Simulation summary

| Crystal | Space group | System | Method | Remark | Result |
|---|---|---|---|---|---|
| IrTiGe | #62 | (101)-oriented surface, outermost layer Ge, subsurface Ti | DFT-r2SCAN | - | work function 4.25 eV |
| ZrCuSiAs-type LaZnAsO | P4/nmm | (101) surface, ending in As over ZnO | DFT-r2SCAN | - | outer atoms move out from slab middle (As) 0.00 Å |
| InMgCuTe3 | #8 | (010)-oriented surface, outermost layer InMgCuTe3, subsurface InMgCuTe3, from the bulk band edges | DFT-HSE06 | - | electron affinity 3.89 eV |
| Sn3GeO8 | #71 | Ge_Sn defect, site 4f at 0.25 0.5 0 | DD-RSH-CAM | - | emission width at 300 K (electron capture at charge +1) 0.77 eV |
| Sn2Mn2Ba | #139 | (001)-oriented surface, outermost layer half a plane of Ba, subsurface Sn | DFT-r2SCAN | - | moment within spheres of topmost atoms (Mn) 4.12 μB |
| rutile GeO2 | P42/mnm | N on O's site next to interstitial H | DFT-HSE06 | - | transition level above valence band (+1/0) 0.39 eV; transition level below conduction band (+1/0) 3.35 eV |
| Gd2AlGe2 | C2/c | (001) surface, ending in half a plane of Al over Gd | DFT-r2SCAN | - | outer atoms move out from slab middle (Al) -0.14 Å |
| C16H12N2O8 | #2 | S_O defect, site 2i at 0.25 0.5 0.7 | r2SCAN+rVV10 with HSE06 band edges | - | zero phonon line (electron capture at charge +1) 2.97 eV; relaxation energy (electron capture at charge +1) 0.25 eV; mean phonon energy (electron capture at charge +1) 79 meV; classical barrier to nonradiative capture (electron capture at charge +1) 7.46 eV; emission peak if radiative (electron capture at charge +1) 2.72 eV; emission width at 300 K (electron capture at charge +1) 0.34 eV |
| HfZrO4 (HZO) | #7 | Y_Zr-La_Zr associate, an ordered alloy | DFT-r2SCAN | the host may rearrange around La_Zr–Y_Zr(+2); the host may rearrange around La_Zr–Y_Zr(+1) | transition level above valence band (+2/+1) -0.14 eV |
| merenskyite (palladium ditelluride) | - | Pd–Te antisite pair, charge: 0 | r2SCAN+rVV10 | - | energy to exchange two nearby atoms 1.72 eV |
| CaMg2S3O12 | #176 | (11-20)-oriented surface, outermost layer 2 O, subsurface 2 O, S and 2 S | DFT-r2SCAN | - | filled surface states above valence top 1.31 eV; tensile surface stress averaged over directions 0.0 N/m |
| chalcopyrite silver gallium selenide | #122 | Co_Ga defect | r2SCAN+rVV10 with HSE06 band edges | - | unpaired electrons (charge 0) 4; unpaired electrons (charge -1) 3 |